- CSi$_9$ (I$\bar{4}$, #82): DFT-PBEsol elastic tensor component C$_{13}$ 74.49 GPa, elastic tensor component C$_{33}$ 183.6 GPa, elastic tensor component C$_{44}$ 88.89 GPa, polycrystalline Poisson's ratio ν (Hill average) 0.229, Vickers hardness H$_V$ from an empirical formula 10.90 GPa, longitudinal sound speed in the polycrystalline material 9.062 km s⁻¹
- Ti$_2$Cr (Cmcm, #63), at 2 GPa: DFT-r2SCAN lowest optical phonon frequency at Γ (imaginary shown as negative) 118.5 cm⁻¹
- Mg4ZnSe2Te3 (R3m): DFT-HSE06 heat of formation -1.04 eV atom⁻¹
- ScCdNi4 (F-43m), -2% uniaxial strain along [001]: DFT-PBEsol (remark: without LO-TO splitting) maximum zone-center phonon frequency (no LO-TO splitting) 360 cm⁻¹